compound, symmetry, system, functional, remark, result
hexagonal GaCuAg, P-6m2, "neutral interstitial B atom (B_i), 36-atom cell", r2SCAN+D3(BJ), -, density of electronic states g(E) within roughly 0.4 eV on either side of the Fermi level 0.266 states/eV per atom
(10-10)-oriented trigonal Al3Ni2Pt surface, P-3m1, 3.6 Å film, HSE06, doubtful, density of electronic states g(E) within roughly 0.2 eV on either side of the Fermi level 0.425 states/eV per atom
BaSi2, P4332, "Au substituting for Si, 1 in 16", r2SCAN, -, unit-cell parameter a 6.749 Å; mean dopant-site bond length (CN = 3) 2.522 Å; relative change in mean atomic volume 0.363 %
trigonal Cu3Ag5Co4, P3m1, -, TASK, -, density of electronic states g(E) within roughly 0.4 eV on either side of the Fermi level 0.567 states/eV per atom; spin polarization P close to the Fermi level -56.80 %; maximum atom-resolved spin moment 2.063 μ_B
Hf2TiS4Se2, P-3m1, -, MACE-MPA-0+D3(BJ) (machine-learned potential), -, C44 9.51 GPa; Poisson's ratio (Hill) 0.257
(11-20)-oriented trigonal Bi2SmLi3 surface, P-3m1, 4.7 Å film, SevenNet-0 (machine-learned potential), -, E_surf 0.53 J m⁻²
rhombohedral Ni5Ba6O15, R32, "neutral vacancy on the Ni sublattice (V_Ni) (site 1 of 3), 26-atom cell", CAM-B3LYP, -, total magnetization of the cell 2 μ_B
BaPdInSn2, -, "(100) film, about 10 Å thick (on the ordered crystal's own axes), with Ga for the outermost In", LDA, -, vacuum work function 3.54 eV